DFT results

## (101)-oriented Co₅Si₃ surface [I4/mcm, tetragonal]
r2SCAN results
vacuum work function: 4.78 eV

## Co2FeGa [Fm-3m], (210) surface
r2SCAN results
vacuum work function: 4.28 eV

## (310)-oriented Mn₄VB₃ surface [I4/mcm, tetragonal]
r2SCAN results
vacuum work function: 4.09 eV

## (301)-oriented Ni₄Nb₄TaP₄ surface [I4/m, tetragonal], NSP calculation
r2SCAN results
vacuum work function: 4.30 eV

## Cu4Co5Se8 [P4/mmm], (101) surface
r2SCAN results
vacuum work function: 5.41 eV

## (101)-oriented RhV surface [P4/mmm, tetragonal]
r2SCAN results
vacuum work function: 4.74 eV

## (0001)-oriented Sr₂As surface [R3̄m, rhombohedral]
r2SCAN+rVV10 results
vacuum work function: 2.85 eV

## (110)-oriented FeZn₂LiS₄ surface [Pmc2₁, orthorhombic]
r2SCAN results
vacuum work function: 5.93 eV

## (110)-oriented IrMnHf₂ surface [Fm3̄m, cubic], NSP calculation
r2SCAN results
vacuum work function: 4.43 eV

## (110)-oriented RuGe₂ surface [C2/m, monoclinic]
r2SCAN results
vacuum work function: 4.69 eV

## (101)-oriented Cu₂GeSb₂S₆ surface [P4̄2m, tetragonal]
r2SCAN+rVV10 results
vacuum work function: 5.39 eV

## (210)-oriented CoSe₂ surface [Pbca, orthorhombic]
r2SCAN results
vacuum work function: 5.18 eV

## (310)-oriented BeCo₂ surface [I4/mcm, tetragonal]
r2SCAN results
vacuum work function: 4.58 eV

## Fe9Si [P4/mmm], (105) surface
r2SCAN results
vacuum work function: 4.84 eV

## TiNbMn4SnSb [P4/mmm], (211) surface
r2SCAN results
vacuum work function: 3.65 eV

## (110)-oriented PdRhCo₆ surface [Fm3̄m, cubic]
r2SCAN results
vacuum work function: 4.55 eV

## Mn2Ir [Cmcm], (010) surface
r2SCAN results
vacuum work function: 4.42 eV

## (101̄1)-oriented Ti₆C surface [R3̄, rhombohedral]
r2SCAN results
vacuum work function: 3.40 eV

## Fe5Co3Ni2 [R-3m], (11-20) surface
r2SCAN results
vacuum work function: 4.81 eV

## (110)-oriented rock-salt ThN surface
LDA results
vacuum work function: 2.51 eV
experiment: ThN (Fm-3m): work function 3.1 eV

## (331)-oriented L21 AlAu₂Sc surface
r2SCAN results
vacuum work function: 4.33 eV

## (103)-oriented Hf₂PbO₂ surface [I4/mmm, tetragonal]
r2SCAN results
vacuum work function: 3.79 eV

## VPd2 [C2/c], (021) surface
r2SCAN results
vacuum work function: 4.47 eV

## (101)-oriented Sn₂Ru₄TaLu surface [I4₁/amd, tetragonal]
r2SCAN results
vacuum work function: 3.72 eV